Computed values

crystal; symmetry; theory; result
BaGa₂Si₂O₈; P2₁/c; r2SCAN; "electrons per atom (filled shells, Ba 5p) 5.9; band centre from the valence band top (filled shells, Ba 5p) -9.91 eV; electrons per atom (filled shells, Ga 4s) 0.5; band centre from the valence band top (filled shells, Ga 4s) -5.96 eV; electrons per atom (filled shells, Ga 4p) 0.8; band centre from the valence band top (filled shells, Ga 4p) -3.42 eV"
ZnAlF₅; C2/c; r2SCAN; "electrons per atom (filled shells, Zn 3d) 10; band centre from the valence band top (filled shells, Zn 3d) -2.49 eV; electrons per atom (filled shells, Al 3p) 0.5; band centre from the valence band top (filled shells, Al 3p) -3.76 eV; electrons per atom (filled shells, F 2p) 5.7; band centre from the valence band top (filled shells, F 2p) -2.28 eV"
C₁₃H₅F₅O₂; P2₁; r2SCAN+rVV10; "electrons per atom (filled shells, C 2p) 2.5; band centre from the valence band top (filled shells, C 2p) -5.74 eV; electrons per atom (filled shells, H 1s) 0.7; band centre from the valence band top (filled shells, H 1s) -6.48 eV; electrons per atom (filled shells, O 2p) 4.4; band centre from the valence band top (filled shells, O 2p) -4.62 eV"
YSc2O4; Cmcm; r2SCAN; "electrons per atom (filled shells, Y 4d) 1.3; band centre from the Fermi level (filled shells, Y 4d) -6.74 eV; electrons per atom (filled shells, Sc 3d) 1.4; band centre from the Fermi level (filled shells, Sc 3d) -5.70 eV; electrons per atom (filled shells, O 2p) 5.0; band centre from the Fermi level (filled shells, O 2p) -6.71 eV"
LaPdAl; Pbcm; r2SCAN; "electrons per atom (filled shells, La 5d) 2.2; band centre from the Fermi level (filled shells, La 5d) -2.04 eV; electrons per atom (filled shells, La 4f) 0.2; band centre from the Fermi level (filled shells, La 4f) -1.82 eV; electrons per atom (filled shells, Pd 4d) 9.2; band centre from the Fermi level (filled shells, Pd 4d) -3.58 eV"
Y₃NS₂; Immm; r2SCAN; "electrons per atom (filled shells, Y 4d) 1.8; band centre from the Fermi level (filled shells, Y 4d) -3.63 eV; electrons per atom (filled shells, N 2p) 4.2; band centre from the Fermi level (filled shells, N 2p) -3.85 eV; electrons per atom (filled shells, S 3p) 4.6; band centre from the Fermi level (filled shells, S 3p) -5.38 eV"
Li₃Cu₄SnO₈; C2/m; r2SCAN; "electrons per atom (filled shells, O 2p) 5.1; band centre from the Fermi level (filled shells, O 2p) -3.72 eV"
Ag₂Au₃Ge; P2₁/m; r2SCAN; "electrons per atom (filled shells, Ge 4p) 3.0; band centre from the Fermi level (filled shells, Ge 4p) -4.06 eV"
FeNi4Cu2; C2/m; r2SCAN; "electrons per atom (filled shells, Fe 3d) 6.6; band centre from the Fermi level (filled shells, Fe 3d) -3.44 eV; electrons per atom (filled shells, Ni 3d) 8.9; band centre from the Fermi level (filled shells, Ni 3d) -2.06 eV; electrons per atom (filled shells, Cu 3d) 9.7; band centre from the Fermi level (filled shells, Cu 3d) -3.14 eV"
Y₆PdSe₃S₂; C2/m; r2SCAN; "electrons per atom (filled shells, Y 4d) 2.1; electrons per atom (filled shells, Pd 4d) 9.2; band centre from the Fermi level (filled shells, Pd 4d) -3.75 eV; electrons per atom (filled shells, Se 4p) 4.6; band centre from the Fermi level (filled shells, Se 4p) -4.90 eV; electrons per atom (filled shells, S 3p) 4.6"
Sr₂CaTeO₆; Fm-3m; r2SCAN; "electrons per atom (filled shells, Te 5s) 0.6; band centre from the valence band top (filled shells, Te 5s) -8.65 eV; electrons per atom (filled shells, Te 5p) 1.2; band centre from the valence band top (filled shells, Te 5p) -4.85 eV; electrons per atom (filled shells, O 2p) 5.2; band centre from the valence band top (filled shells, O 2p) -1.98 eV"
NiGeO3; R-3; r2SCAN+U; "electrons per atom (filled shells, O 2p) 5.1; band centre from the valence band top (filled shells, O 2p) -2.99 eV"
Li₄Ho₃YS₈; R-3m; r2SCAN; "electrons per atom (filled shells, Ho 5d) 1.8; electrons per atom (filled shells, Y 4d) 1.8; electrons per atom (filled shells, S 3p) 4.9; band centre from the valence band top (filled shells, S 3p) -1.80 eV"
Ti₂TaTe₆; C2/m; r2SCAN+rVV10; "electrons per atom (filled shells, Te 5p) 4.3; band centre from the Fermi level (filled shells, Te 5p) -3.07 eV"
Mg₃In₂S₆; R3; r2SCAN+rVV10; "electrons per atom (filled shells, In 5s) 0.9; band centre from the valence band top (filled shells, In 5s) -6.36 eV; electrons per atom (filled shells, In 5p) 1.5; electrons per atom (filled shells, S 3p) 5.0; band centre from the valence band top (filled shells, S 3p) -2.08 eV"
Sc₂NiS; Cmcm; r2SCAN; "electrons per atom (filled shells, Sc 3d) 1.9; band centre from the Fermi level (filled shells, Sc 3d) -2.52 eV; electrons per atom (filled shells, Ni 3d) 8.9; band centre from the Fermi level (filled shells, Ni 3d) -2.03 eV; electrons per atom (filled shells, S 3p) 4.8; band centre from the Fermi level (filled shells, S 3p) -5.31 eV"
CsHSO4; P21/c; r2SCAN; "electrons per atom (filled shells, O 2p) 4.9; band centre from the valence band top (filled shells, O 2p) -2.72 eV"
LaZrNbN₃; P2₁/m; r2SCAN; "electrons per atom (filled shells, Nb 4d) 3.4; band centre from the Fermi level (filled shells, Nb 4d) -3.19 eV; electrons per atom (filled shells, N 2p) 4.0; band centre from the Fermi level (filled shells, N 2p) -4.06 eV"
C₁₃H₉BF₂N₂O; Cc; r2SCAN+rVV10; "electrons per atom (filled shells, O 2p) 4.0; band centre from the valence band top (filled shells, O 2p) -5.59 eV; electrons per atom (filled shells, N 2p) 3.5; band centre from the valence band top (filled shells, N 2p) -5.42 eV; electrons per atom (filled shells, F 2p) 5.5; band centre from the valence band top (filled shells, F 2p) -4.74 eV"
Mg₃Co₂In₇; C2/c; r2SCAN; "electrons per atom (filled shells, Co 3d) 8.1; band centre from the Fermi level (filled shells, Co 3d) -1.60 eV; electrons per atom (filled shells, In 5s) 1.2; band centre from the Fermi level (filled shells, In 5s) -5.82 eV; electrons per atom (filled shells, In 5p) 2.4; band centre from the Fermi level (filled shells, In 5p) -3.34 eV"
C₂₈H₂₆Mn₂N₄O₁₀; P-1; r2SCAN+rVV10; "electrons per atom (filled shells, N 2p) 3.3; band centre from the valence band top (filled shells, N 2p) -5.45 eV; electrons per atom (filled shells, H 1s) 0.6; band centre from the valence band top (filled shells, H 1s) -6.98 eV; electrons per atom (filled shells, Mn 3d) 5.2; band centre from the valence band top (filled shells, Mn 3d) -1.98 eV"
BaLu2Si3O10; P21/m; r2SCAN; "electrons per atom (filled shells, Si 3p) 0.9; band centre from the valence band top (filled shells, Si 3p) -4.12 eV; electrons per atom (filled shells, O 2p) 5.1; band centre from the valence band top (filled shells, O 2p) -2.41 eV"
Sr₂ZnGeN; P2₁/m; r2SCAN; "electrons per atom (filled shells, N 2p) 4.8; band centre from the Fermi level (filled shells, N 2p) -1.58 eV"
Ca₂Rh₅Si₄; Fmmm; r2SCAN; "electrons per atom (filled shells, Rh 4d) 8.5; band centre from the Fermi level (filled shells, Rh 4d) -3.22 eV; electrons per atom (filled shells, Si 3p) 2.8; band centre from the Fermi level (filled shells, Si 3p) -4.07 eV"